We ran HSE06+D3(BJ) on ordered SnS1.25Se0.5Te0.25 in #156 and found that its DOS within ~0.4 eV of E_F is 0.093 states/eV per atom.